First-principles data

transition-state theory on HSE06-D3(BJ)//r2SCAN+rVV10 predicts that the reaction benzaldehyde → C7H6O* (in which the surface's O-Si bond parts) on amorphous SiO2 with 4.1 OH per nm² (1.45 nm² cell, gas at 10 Pa) (remark: r2SCAN+rVV10 missed its lab check on sticking probabilities; one patch of a glass that a learned potential made; the slab has a lower form) has a Arrhenius activation energy of the reaction from the adsorbed state (250 °C) of 2.18 eV, a log10 of the rate constant of the reaction from the adsorbed state in s⁻¹ (250 °C) of -8.6, a log10 of the reverse rate constant in s⁻¹ (250 °C) of -7.8 and a log10 of the reaction probability per collision (250 °C) of -14.5.